DFT results

r2SCAN+rVV10 predicts that amorphous B43Si32K25 oxide (remark: a learned potential made the glass) has a mean bond length of 2.054 Å and a formation energy of -2.67 eV/atom.